First-principles data

α-cristobalite SiO2(101) with a single-silanol density of 4.9 nm⁻², reaction O-Zr(C5H5)(NMe2)2* + H2O2 → O-Zr(C5H5)(NMe2)(OOH)* + HNMe2 (co-reactant's ligand exchange; following O-H* + ZrCp(NMe2)3 → O-Zr(C5H5)(NMe2)2* + HNMe2; the grafted Zr is bonded to one O of the surface), simulation box cross-sectional area: 1.63 nm2 / r2SCAN+rVV10 / zero-point correction to the activation barrier (from the adsorbed state): -0.05 eV / zero-point correction to the transition-state energy (relative to the separated reactants): 0.02 eV / zero-point correction to the adsorption energy before reaction: 0.07 eV / zero-point correction to the reaction energy (from the separated reactants to the separated products): 0.05 eV